{"compound": "reactant complex of the gas-phase ligand exchange SiH(N(CH3)2)3 + AlCl3 → SiHCl(N(CH3)2)2 + Al(N(CH3)2)Cl2", "system": "spin-zero state", "method": "ωB97M-V//ωB97X-D3(BJ)", "remark": "not checked against measurements", "enthalpy change from the free reactants at 298 K [kJ mol⁻¹]": -155.1}
{"compound": "near-interfacial O_i defect in the SiO₂-on-4H-SiC(112̄0) structure", "system": "d = 0.6 Å from interface 1 into a-SiO₂, bonding: 2 Si (q = +2), 2 Si (q = -2)", "method": "TASK", "remark": "one site in one model; the defect moves or rebonds away from this site; the same calculation in HSE06 missed its lab check", "thermodynamic charge-state transition energy (+2/0) measured from the valence band top of 4H-SiC [eV]": 0.69}
{"compound": "a rearranged form of α-cristobalite SiO2(101) with NH2, after adsorbing 4.9 HF per nm²", "system": "1.63 nm² cell", "method": "r2SCAN+rVV10", "remark": "the surface is metastable, as it has a lower form", "⟨q_Bader⟩, added F, CN_Si = 1 [e]": -0.88, "⟨d(F–Si)⟩ for added F bonded to 1 Si [Å]": 1.637}
{"compound": "Ti₂N (dititanium nitride)", "space_group": "No. 136", "system": "interstitial B (Bᵢ) diffusion, rate-limiting saddle for three-dimensional diffusion, B bonded to 6 Ti, with host N atoms pushed off their ideal sites", "method": "DFT (r2SCAN)", "remark": "rough, from a coarse k-mesh", "Ω_rel [Å^3]": 11.2}
{"compound": "MgAl2O4 spinel", "space_group": "Fd-3m", "system": "interstitial W, in the growth that favours it most, with chemical potentials relative to the elements of 0 eV for W", "method": "r2SCAN with HSE06 band edges", "remark": "a lower state may be missing; not checked against measurements", "defect formation energy of the +2 charge state for EF at the valence band edge [eV]": 1.79, "defect formation energy of the +1 charge state for EF at the valence band edge [eV]": 7.16, "defect formation energy of the 0 charge state for EF at the valence band edge [eV]": 12.88, "defect formation energy of the -1 charge state for EF at the valence band edge [eV]": 19.32, "defect formation energy of the -2 charge state for EF at the valence band edge [eV]": 26.18, "defect formation energy of the -3 charge state for EF at the valence band edge [eV]": 33.37}
{"compound": "a 3-atom Ni cluster on bare InP(110)", "system": "lowest form found, including any reaction with the surface", "method": "r2SCAN+rVV10", "remark": "this method missed its lab check; an atom lies within the surface; it reacts with the surface, and a lower structure may well be missing", "island binding energy per atom with respect to well-separated adatoms (> 0 if bound) [eV]": 0.52}
{"compound": "Ga-Zn-O in the amorphous phase (Ga:Zn at. ratio 1:1)", "system": "O atom (of a hydroxyl; neighbours Ga at 1.86 Å (which has 5 O), Zn at 1.94 Å (4 O); H at 0.983 Å; 0.98 Å from the defect) at interstitial H (charge -1; as a hydroxyl; nearest metals Zn at 2.4 Å, Ga at 2.5 Å, Ga at 2.6 Å, Zn at 2.7 Å and Ga at 3.0 Å)", "method": "HSE06 ΔSCF on r2SCAN geometries", "remark": "a learned potential made the glass; metals trap two of the electrons; includes a lasting rearrangement of the glass; without the cell's charged background, about 0.2 eV higher per unit of positive charge", "core-electron binding energy shift ΔCEBE of O 1s from the O mean in the defect-free film [eV]": 0.84}
{"compound": "reaction Ti(N(CH3)2)Cl2* → Ti(N(CH3)2)Cl* + Cl* on Si/Ti-terminated C54-TiSi2(131) (axes a < b < c)", "method": "rev-vdW-DF2", "remark": "this method puts whole depositions too far uphill", "ΔE of reaction with adsorbates at infinite separation [eV]": 0.01}
{"compound": "bare NiSi(010), in the setting Pnma, whose b is the shortest axis", "system": "recoil ejection of Ni from the surface, kick along the outward normal to Ni, 3 Ni-Ni and 4 Ni-Si bonds to the surface, 0.03 Å below the highest atom, 1.13 nm² cell at 0 K, one trajectory at 7.637 eV recoil", "method": "r2SCAN molecular dynamics", "attractive force drawing Ni back to the surface after 10.31 fs [eV/Å]": 2.26, "attractive force drawing Ni back to the surface after 22.11 fs [eV/Å]": 2.77, "attractive force drawing Ni back to the surface after 35.45 fs [eV/Å]": 2.08, "attractive force drawing Ni back to the surface after 47.94 fs [eV/Å]": 1.98, "attractive force drawing Ni back to the surface after 65.15 fs [eV/Å]": 1.85, "attractive force drawing Ni back to the surface after 86.06 fs [eV/Å]": 1.52}
{"compound": "B diffusion along the coincidence interface of Rh(111) with O-terminated α-quartz SiO2(0001)", "system": "matched at 13:4 surface cells, rotated by 13.9°, SiO2 strained by -1.5% and -1.5%", "method": "DFT-PBEsol", "remark": "the same calculation in r2SCAN missed its lab check; an idealized interface; metastable, as the host can rebuild around the defect; a path might leave an antisite behind; some host atoms leave their sites in the lowest form", "total activation energy for diffusion along [1̄01] [eV]": 2.22, "total activation energy for diffusion along [12̄1] [eV]": 2.22, "activation energy in the easiest direction minus the bulk value [eV]": -0.09, "minimum Qgb plus segregation energy, relative to lattice diffusion [eV]": -3.11}
{"compound": "gaseous Ba(OH)", "system": "name: hydroxobarium", "method": "binary-encounter-Bethe (BEB) theory on G0W0 levels//ωB97X-D3(BJ)", "remark": "not checked against measurements; too low, as an outer core shell is left out", "electron energy at the ionization cross section maximum [eV]": 36}
{"compound": "θ-Al2O3", "space_group": "C2/m", "system": "F on O's site next to F on O's site, charge +1, spin 1/2, on the O site with 3 Al at a mean 1.83 Å and the O site with 3 Al at a mean 1.79 Å, about C1 symmetry, nucleus: Al with 2 O at 1.76 to 1.77 Å and 2 F at 1.85 to 1.90 Å, with the most spin", "method": "PBEsol on HSE06 geometries", "remark": "this charge is never the stable one; the isotropic part lacks core polarization", "²⁷Al isotropic hyperfine coupling constant [MHz]": 762, "²⁷Al anisotropic hyperfine constant b (A∥ = a + 2b) [MHz]": 26.8}
{"compound": "Al adatom on Ag(110)", "method": "r2SCAN+rVV10", "remark": "this method missed its lab check on barriers", "adatom migration barrier for hopping in the most favourable direction [eV]": 0.211, "hopping diffusion barrier along the second easiest direction [eV]": 0.957, "Ea for exchange with a surface atom [eV]": 0.174}
{"compound": "InAl3As4", "space_group": "P-43m", "system": "Bi on As's site, an ordered alloy", "method": "DFT (r2SCAN)", "number of unpaired electrons in the +1 charge state": 1, "number of unpaired electrons in the 0 charge state": 0.0, "Bi site-projected magnetic moment inside the PAW augmentation sphere, defect charge +1 [Bohr magnetons]": 0.30}
{"compound": "calcium- and zirconium-codoped wurtzite GaN, with 16.7% and 16.7% of cation sites occupied, respectively", "system": "(0001) film, in-plane biaxial strain 0%, a single quasi-random Ga₃₂Ca₈Zr₈N₄₈ configuration", "method": "DFT-PBEsol", "remark": "not checked against measurements", "electromechanical coupling factor kt² [%]": 7.4}
{"compound": "HfZrO₄ (HZO)", "space_group": "No. 7", "system": "S-on-O substitution (S(O)), polar ortho. phase, Hf and Zr (001) planes stacked alternately, O site of coordination number 3, net charge 0, C1 defect symmetry", "method": "HSE06 at r2SCAN's lattice", "average S–Hf bond length over 2 bonds to the defect S [Å]": 2.375}
{"compound": "monoclinic gallia", "system": "N-on-O substitution complexed with a Fe-on-Ga substitution (N(O)–Fe(Ga)), charge +1, spin 5/2, on the Ga site with 6 O at a mean 2.00 Å and the O site with 3 Ga at a mean 1.87 Å, about Cs symmetry, nucleus: O with 2 Ga at 1.83 to 1.95 Å and 1 Fe at 1.94 Å, 1.94 Å from the atom with the most spin, mean of 2 alike", "method": "PBEsol on HSE06 geometries", "isotropic hyperfine interaction with the oxygen-17 nucleus [MHz]": -13.5, "uniaxial hyperfine constant b of the oxygen-17 nucleus (A∥ = a + 2b) [MHz]": -1.65, "quadrupolar coupling constant χ of oxygen-17 [MHz]": 3.59, "N↑ − N↓ in the atom's Voronoi cell [electrons]": 0.190}
{"compound": "amorphous mixed oxide of indium, gallium and zinc in the atomic proportions 4:1:1", "system": "In atom (with a share of the trapped electrons; neighbours O at 2.06, 2.20, 2.25 and 2.38 Å; nearest metal In at 2.92 Å; 1.62 Å from the defect) at an O vacancy with one H 4.1 Å away (charge -1; as H on metal; the missing O was bonded to 3 In and 1 Ga; the metals nearest to the vacant site are In at 1.6 Å, In at 1.7 Å, In at 2.5 Å, In at 3.3 Å and In at 3.4 Å)", "method": "DFT (r2SCAN)", "remark": "not checked against measurements; a learned potential made the glass; it may ionize in a larger cell; metals trap two of the electrons, and in HSE06 such forms are almost never as stable as charge +1; without the cell's charged background, about 0.2 eV higher per unit of positive charge; with the core hole its sign may differ", "initial-state In 1s binding energy relative to the average for indium in the defect-free film [eV]": -0.12, "defect-induced initial-state shift in the In 1s binding energy of the same atom [eV]": -0.12}
{"compound": "pristine Rh(111)", "system": "surface Rh atom (bonded to 9 Rh, and to Cl of the adsorbate; level with the adsorbate-free surface's top heavy atom; one of 6 alike) beside intact adsorbed MoOCl4, adsorbate coverage of 1.01 per nm²", "method": "r2SCAN ΔSCF on r2SCAN+rVV10 geometries", "remark": "its lab check passed, but had no case like this; at best metastable, as a reacted form is lower", "EB(Rh 3d5/2) (EF = 0, calibrated to one experimental line) [eV]": 306.86, "Rh 3d5/2 CLS relative to the substrate component [eV]": -0.36, "Rh 3d5/2 CLS in the initial-state approximation, relative to the substrate peak [eV]": -0.43, "final-state term of ΔEB(Rh 3d5/2) relative to the substrate peak [eV]": 0.07}
{"compound": "shorted FeCAP made of (001)-oriented Pca21 ZrO₂ and (111)-oriented, titanium-terminated TiN electrodes", "system": "8 cation planes thick, rock-salt TiN strained to fit the film, abrupt single-domain model, polarization counted from cubic fluorite, with 1 O removed for each outermost cation at its top interface, at the top electrode", "method": "PBEsol with a finer k-mesh on r2SCAN+rVV10 geometries", "remark": "the same calculation in r2SCAN+rVV10 missed its lab check; a band edge is near the Fermi level in r2SCAN+rVV10, so carriers may spill into the film; electrons in the film probably pin an interface's barrier; includes any change in the interface's bonding", "change in electron Schottky barrier height on polarization reversal (P away from minus toward the electrode) [eV]": 0.78}
{"compound": "CH3CCH adsorbed on Ir(100)", "method": "detailed balance with unit sticking on rev-vdW-DF2", "remark": "this method missed its lab check on binding energies", "log10(k_des/s⁻¹) at 200 °C": -21.0, "log10(k_des/s⁻¹) at 300 °C": -14.3, "log10(k_des/s⁻¹) at 400 °C": -9.6}
{"compound": "Ta(CH₃O)₃(NH)_ad + H_ad → Ta(CH₃O)₂(NH)_ad + CH₃OH_ad on TaN(101̄1) (ε phase, N-terminated)", "method": "rev-vdW-DF2", "remark": "this method puts whole depositions too far uphill", "ΔE of reaction with adsorbates at infinite separation [eV]": 0.92}
{"compound": "β-Si3N4(10-10) with 4.5 NH2 and 4.5 NH per nm²", "system": "band of the scissor of NH2 bonded to Si (mixed with the scissor of NH2 bonded to Hf and Si; the higher in wavenumber of 2 such; one mode per cell) at the reacting site after the step N-H* + Hf(NMe2)4 → N-Hf(NMe2)3* + HNMe2, 1.3 nm² cell", "method": "r2SCAN+rVV10", "remark": "the product may have lower forms", "band composition (share of the assigned motion) [%]": 73}
{"compound": "H at the Σ27 (115)[1-10] symmetric tilt grain boundary in fcc Cu", "system": "interstitial, 3.01 solute atoms per nm²", "method": "PBEsol + Landauer transport", "remark": "the same calculation in r2SCAN missed its lab check on pure metals' clean boundaries; may depend on the cell's size; may not be converged", "solute contribution to the specific grain boundary resistance [fΩ m²]": 0.095, "ASR (area-specific resistance) [fΩ m²]": 0.217, "1 − T̄ (T̄ = mean electron transmission probability) [%]": 19.7, "Landauer conductance per unit area [×10¹⁵ S/m²]": 0.9088}